DFT results

At the GW (G₀W₀@r2SCAN) level, wakefieldite (yttrium vanadate) shows a calculated band gap of 5.20 eV. Experiment gives YVO4 (I41/amd) an optical gap of 4.0 eV (approximate absorption edge).
According to r2SCAN, rhombohedral B7AsP6 (No. 160) has a calculated band gap of 0.86 eV.
At the HSE06 level, monoclinic ordered GeSe0.5S1.5 (No. 13) shows a calculated band gap of 1.65 eV.
At the HSE06 level, orthorhombic CsBiO2 (No. 57) shows a calculated band gap of 3.81 eV.
According to HSE06, La2CdNiO6 (P21/c) has a calculated band gap of 2.27 eV.
According to DD-r2SCANH with spin-orbit coupling, monoclinic CuMgSi3N5 (No. 9) has a calculated band gap of 3.81 eV.
At the HSE06 level, Cu8HgCd15In7BS32 (P1) shows a calculated band gap of 1.48 eV.
According to r2SCAN, cubic PdGa2 (No. 229) has a calculated band gap of 0.00 eV.
At the r2SCAN+rVV10 level, tetragonal Li3Rh4AgCd4Sn4 (No. 111) shows a calculated band gap of 0.00 eV.
According to r2SCAN, orthorhombic Ba2Cd3O5 (No. 71) has a calculated band gap of 0.87 eV.
According to HSE06, rhombohedral Ca2GaSbO6 (No. 148) has a calculated band gap of 4.25 eV.
According to r2SCAN+rVV10, GaV5F24 (P-1) has a calculated band gap of 0.17 eV.
At the HSE06 level, triclinic In8Ga24O47Te (No. 1) shows a calculated band gap of 2.24 eV.
According to HSE06, AcNbO4 (P2/c) has a calculated band gap of 5.01 eV.
At the r2SCAN+rVV10 level, cubic PdSiSe (No. 198) shows a calculated band gap of 0.39 eV.
According to HSE06, cubic La3Sc2Al3O12 (No. 230) has a calculated band gap of 5.36 eV.
According to r2SCAN, trigonal Na3Ti8N12 (No. 164) has a calculated band gap of 0.00 eV.
At the HSE06 level, monoclinic MgZn5O6 (No. 8) shows a calculated band gap of 2.78 eV.
According to HSE06, Y2MgGeO6 (P21/c) has a calculated band gap of 6.68 eV.
At the r2SCAN+rVV10 level, Ag16Cd7MoSi8Te8Se24 (Cm) shows a calculated band gap of 0.31 eV.
At the HSE06 level, trigonal ZnAlIO6 (No. 163) shows a calculated band gap of 4.04 eV.
At the HSE06 level, rhombohedral Cs3Ga13As10 (No. 148) shows a calculated band gap of 0.97 eV.
At the HSE06+D3 level, α-beryllium dichloride (No. 72) shows a calculated band gap of 7.88 eV.
According to r2SCAN, triclinic Mo5ReAsTe7 (No. 2) has a calculated band gap of 0.00 eV.